compound; symmetry; case; theory; remark; energy of substitution [eV]
Y2NbIr3; P63/mmc; Hf substituting for Nb, 1 in 6; hybrid DFT (HSE06); -; -0.6
A15 Nb3Pt; Pm-3n; Ge substituting for Nb, 1 in 24; mBEEF; doubtful: it includes the strain energy of another functional's geometry; -0.1
Zr5CSb3; P63/mcm; substitutional Ti on the Zr site (17-fold site), substitution level 1/20; DFT (r2SCAN); -; 0.7
AgZnGa; P3m1; substitutional Ge on the Ga site, substitution level 1/9; DFT (r2SCAN); doubtful; 0.5
Cd6S5Se; P2/m; Br substituting for S (site 3 of 3), 1 in 10; MACE-MPA-0 (machine-learned potential); -; -0.6
Ga5BAs6; P1; substitutional Si on the As site (site 5 of 6), substitution level 1/24; BEEF-vdW; doubtful: it includes the strain energy of another functional's geometry; 0.7
Sc8CuC4; P-1; substitutional Mg on the Sc site (site 1 of 2), substitution level 1/16; GAM; -; 0.8
Pt2In3; P-3m1; substitutional Mn on the Pt site, substitution level 1/12; DFT (r2SCAN); -; 1.6
orthorhombic perovskite potassium metaniobate; -; substitutional Na on the K site, substitution level 1/6; r2SCAN+SOC; -; 0.3
KIrS2; R3m; Sb substituting for S (site 1 of 2), 1 in 14; DFT (r2SCAN); -; 2.4
MgLa2Si2; P4/mbm; substitutional Ce on the La site, substitution level 1/12; PET-OMat-S (machine-learned potential); -; 0.3
L12 TaRh3; Pm-3m; substitutional Bi on the Ta site, substitution level 1/8; DFT (r2SCAN); -; 2.6
L12 TaCo3; Pm-3m; substitutional W on the Ta site, substitution level 1/8; r2SCAN+SOC; -; 0.8
Ti2FePtSb2; Fdd2; substitutional As on the Sb site, substitution level 1/8; DFT (r2SCAN); -; -0.1
SrFe2PAs; I4mm; substitutional Ga on the As site, substitution level 1/5; DFT-LDA; doubtful: it includes the strain energy of another functional's geometry; 1.3
Zn4S2SeTe; P-4m2; substitutional P on the S site, substitution level 1/8; r2SCAN+D4; -; 2.1